First-principles data

r2SCAN gives Mg4Pt2InGe in No. 187 a nearest-neighbour Pt–Ge distance of 2.60 Å, a nearest-neighbour Pt–In distance of 2.60 Å and a nearest-neighbour Mg–Pt distance of 2.80 Å.
r2SCAN+rVV10 predicts that C13H17NO in No. 4 has a nearest-neighbour H–N distance of 1.02 Å, a nearest-neighbour C–H distance of 1.08 Å, a nearest-neighbour C–O distance of 1.24 Å and a smallest carbon–carbon separation d_min of 1.39 Å.
r2SCAN gives Bi2TiO5 in No. 15 a nearest-neighbour Ti–O distance of 1.81 Å and a nearest-neighbour Bi–O distance of 2.17 Å.
r2SCAN predicts that LaSc2Au4Al in No. 166 has a nearest-neighbour Au–Al distance of 2.69 Å, a nearest-neighbour Sc–Au distance of 2.77 Å and a nearest-neighbour La–Au distance of 3.26 Å.
r2SCAN gives Ti6Co7Al16 in Fm-3m a nearest-neighbour Co–Al distance of 2.39 Å and a nearest-neighbour Ti–Al distance of 2.70 Å.
r2SCAN gives HfZr2CoRh2Al3 in No. 38 a nearest-neighbour Co–Al distance of 2.44 Å, a nearest-neighbour Rh–Al distance of 2.70 Å, a nearest-neighbour Hf–Rh distance of 2.74 Å and a nearest-neighbour Zr–Rh distance of 2.76 Å.
r2SCAN+rVV10 gives TlBaScCl6 in P-31c a nearest-neighbour Sc–Cl distance of 2.49 Å, a nearest-neighbour Ba–Cl distance of 3.07 Å and a nearest-neighbour Tl–Cl distance of 3.15 Å.
r2SCAN predicts that CaCuF5 in No. 14 has a nearest-neighbour Cu–F distance of 1.83 Å and a nearest-neighbour Ca–F distance of 2.21 Å.